Task: estimate the GLLB-SC result for COSe [R3m] (+3% biaxial strain in the (10-10) plane) (remark: doubtful).
Answer: m$_{e}$* 3.44 m_e

Q: What does r2SCAN meta-GGA give for LiCd2GaSe4 [I-42m]?
A: The m$_{e}$* is 0.17 m_e.

Q: What does r2SCAN meta-GGA give for W3MoO12 [I4mm] (at 9 GPa) (remark: doubtful)?
A: The m$_{e}$* is 0.26 m_e.

Task: estimate the DFT-LDA result for Al$_{2}$Se$_{5}$ [C2/m, No. 12].
Answer: m$_{e}$* 0.24 m_e

Q: What does r2SCAN+SOC give for Mo$_{3}$Se$_{2}$S$_{2}$Te$_{2}$ [Cm, No. 8] (pressurized to 3 GPa) (remark: doubtful)?
A: The m$_{e}$* is 0.61 m_e.

Task: estimate the r2SCAN meta-GGA result for Tl$_{3}$MnCl$_{5}$ [I4/mcm, No. 140] (remark: doubtful).
Answer: m$_{e}$* 1.18 m_e

Experiment gives unstrained GaN (zincblende, F-43m) an electron mass of 0.15 m_e (band edge).
Task: estimate the mTASK result for zinc-blende gallium mononitride (under uniaxial strain of +0.8% in the [110] direction).
Answer: m$_{e}$* 0.17 m_e

Q: What does TPSS give for ScGe$_{3}$S$_{6}$H$_{3}$ [R3m, No. 160]?
A: The m$_{e}$* is 0.70 m_e.

Q: What does PBEsol+U+D4 give for Zn2SeS [P-4m2]?
A: The m$_{e}$* is 0.13 m_e.

Task: estimate the N12 result for Rb$_{2}$MgPo$_{2}$ [Ibam, No. 72].
Answer: m$_{e}$* 0.17 m_e

Q: What does rev-vdW-DF2 give for 1T-hafnium(IV) selenide [P-3m1, No. 164] (under uniaxial strain of +3% in the [1-100] direction)?
A: The m$_{e}$* is 0.41 m_e.

Experiment gives Kr (solid, Fm-3m) at ambient pressure an electron mass of 0.5 m_e (from Wannier series of methyl iodide impurity, impurity absorption spectra).
Task: estimate the rev-vdW-DF2 result for krypton (Kr) [P6$_{3}$/mmc, No. 194] (pressurized to 8 GPa).
Answer: m$_{e}$* 0.34 m_e

Task: estimate the rev-vdW-DF2 result for AlAsSe [P21/m].
Answer: m$_{e}$* 0.28 m_e

Task: estimate the N12 result for C$_{9}$H$_{4}$Cl$_{3}$IO [P-1, No. 2] (pressurized to 3 GPa).
Answer: m$_{e}$* 2.08 m_e

Q: What does r2SCAN+D3(BJ) give for C$_{32}$H$_{22}$Br$_{2}$O$_{2}$ [P-1, No. 2] (remark: doubtful)?
A: The m$_{e}$* is 3.10 m_e.

Q: What does HSEsol+SOC give for RbLiPtF6 [P-31c] (remark: doubtful)?
A: The m$_{e}$* is 6.12 m_e.